DFT results

| Formula | Space group | Functional | Result |
|---|---|---|---|
| RbNaPdH2 | Cmcm | DFT-r2SCAN | V/N 19.2 Å³ per atom |
| Ba2ThSnO6 | R-3 | HSEsol | computed electronic band gap 5.77 eV |
| MnPdF4 | Cmmm | r2SCAN+U | density 4.84 g/cm^3 |
| L21 DyAg2In | - | DFT-PBE | formation energy per atom -0.38 eV atom⁻¹ |
| CsLuCdS3 | Cmcm | DFT-r2SCAN | V/N 28.2 Å³ per atom |
| LiHS | P4/nmm | DFT-r2SCAN | magnetic moment per atom 0.00 μB per atom |
| K2PbO3 | P63/mcm | DFT-r2SCAN | density 5.70 g/cm^3; formation energy with respect to competing phases -60 meV/atom; cohesion energy 3.58 eV atom⁻¹ |
| LaB2N3 | P21 | DFT-r2SCAN | magnetic moment per atom 0.00 μB per atom |
| NaEuTiO4 | P4/nmm | the free ion's multiplets | μ_eff (free f ion, 300 K) 3.1 μ_B |
| YScNiAl2 | C2/m | DFT-r2SCAN | formation energy per atom -0.49 eV atom⁻¹ |
| NiRhO4 | P2/m | DFT-r2SCAN | magnetic moment per atom 0.00 μB per atom |
| chalcopyrite MnGeP2 | - | DFT-HSE06 | formation energy per atom -0.30 eV atom⁻¹ |